First-principles data

[r2SCAN+D4] In4Se3 (space group P-3m1): net moment = 0.00 μB per atom
[r2SCAN meta-GGA] lithium zinc sulfide (Li2ZnS2) (space group P4_2/nmc, #137): volume = 17.1 Å³ per atom
[r2SCAN meta-GGA] IrLi2O12Pt6Ru3 (space group P312, #149): bulk modulus = 179 GPa
[r2SCAN+U] α-CoO6V2 (space group C2/m, #12): density = 4.24 g/cm³, energy above competing phases = -4 meV/atom
[r2SCAN, against HSE06's band edges] calcium tantalum oxide (CaTa2O6) (space group Pnma, #62), H_i: defect's donor level, below the conduction-band bottom = 0.66 eV, defect's acceptor level, above the valence-band top = 4.46 eV, defect's deepest level, from the nearer band edge = 0.66 eV, formation energy of interstitial H⁺ at the valence-band top, from H2 gas = -2.82 eV
[r2SCAN+rVV10] Zn(OH)F (space group Cmc21): hole self-trapping energy = 0.57 eV, depth of the self-trapped hole's level = 1.83 eV
[r2SCANh] ordered Cs0.5K1.5Li2BaNiAs2S2 (space group Pmmn, #59): calculated least direct gap = 1.05 eV, calculated band gap with spin-orbit coupling = 1.03 eV, density = 3.83 g/cm³, energy above competing phases = 48 meV/atom
[r2SCAN meta-GGA] AuCd16Ge8P31Si8 (space group P1, #1), (01-1) surface (remark: may be polar): surface energy = 0.79 J/m²
[r2SCAN meta-GGA] Ta4GaPb2 (space group I4/mmm): volume = 21.6 Å³ per atom
[r2SCAN meta-GGA] ZnC2O4 (space group P21/c): volume = 10.4 Å³ per atom
[r2SCAN meta-GGA] barium hafnium tungsten oxide (BaHfW2O6) (space group Amm2, #38): density = 8.86 g/cm³, energy above competing phases = 231 meV/atom, cohesive energy = 6.77 eV/atom
[r2SCAN+rVV10] MgWN2 (space group R-3m): energy of formation = -0.84 eV per atom
[r2SCAN meta-GGA] titanium ruthenium selenide (Ti4RuSe8) (space group P-3m1, #164): net moment = 0.00 μB per atom
[r2SCAN meta-GGA] Mg2Hf3O8 (space group P63mc), (0001) surface (remark: may be polar): surface energy = 1.03 J/m²
[r2SCAN meta-GGA] ordered TiFe2Sn0.5Si0.5 (space group P4/mmm, #123), (100) surface (remark: may be polar): surface energy = 2.13 J/m²
[r2SCAN+U] NiV2O6 (space group P2/m): shear modulus = 24 GPa, Young's modulus = 62 GPa